{"formula": "Fe-Ni compound Fe4Ni", "sg": "#12", "case": "ε_biax = +1.5% in the (100) plane", "xc": "PET-OMat-S (machine-learned potential)", "strain energy per atom [meV per atom]": 3.271, "⟨σ_∥⟩ (tension positive) [GPa]": 2.973}
{"formula": "cubic LaAlO3", "sg": "Pm-3m", "xc": "WC", "remark": "without LO-TO splitting", "top zone-centre optical mode [cm⁻¹]": 690}
{"formula": "cesium cobalt zinc fluoride Cs3CoZn2F9", "sg": "#194", "xc": "PBE+U", "heat of formation [eV atom⁻¹]": -2.73}
{"formula": "tin zirconium germanide SnZrGe2", "sg": "#156", "xc": "PET-OMAD-S (machine-learned potential)", "remark": "without LO-TO splitting", "top zone-centre optical mode [cm⁻¹]": 214}
{"formula": "hafnium niobium chromium nitride HfNbCrN3", "sg": "#156", "case": "+1% axial strain in the [0001] direction", "xc": "GGA-PBEsol", "mean transverse strain ε_trans [%]": -0.273}
{"formula": "NaClF2", "sg": "#166", "xc": "PBE0@PBE", "calculated lowest direct bandgap [eV]": 6.084}
{"formula": "Pb2GeS3", "sg": "#164", "case": "ε_biax = -1.2% in the (0001) plane", "xc": "SevenNet-l3i5 (machine-learned potential)", "V/N [Å³ per atom]": 24.5}
{"formula": "cobalt nickel silicide Co2NiSi3", "sg": "#164", "xc": "TPSS", "remark": "doubtful: it includes the strain energy of another functional's geometry", "heat of formation [eV atom⁻¹]": -0.46}
{"formula": "HS", "sg": "P41212", "xc": "SevenNet-l3i5+D3(BJ) (machine-learned potential)", "G_VRH [GPa]": 7.28, "Young's modulus E in the Hill approximation [GPa]": 18.65, "elastic constant C11 [GPa]": 26.41, "elastic constant C12 [GPa]": 8.81, "elastic constant C13 [GPa]": 9.71, "elastic constant C33 [GPa]": 19.46}
{"formula": "hafnium titanium oxide HfTiO2", "sg": "#174", "xc": "PBE+U", "DOS near E_F (about ±0.4 eV) [states/eV per atom]": 0.135}
{"formula": "GdAlO3 (gadolinium orthoaluminate)", "sg": "#12", "xc": "GGA-PBE", "heat of formation [eV atom⁻¹]": -3.06, "measured": "GdAlO3 (perovskite, Pnma): formation enthalpy -1785 kJ/mol (298 K)"}
{"formula": "ZnHgSSe", "sg": "#160", "case": "ε_biax = +1.5% in the (0001) plane", "xc": "Stillinger-Weber (force field)", "strain energy per atom [meV per atom]": 4.127, "⟨σ_∥⟩ (tension positive) [GPa]": 1.829}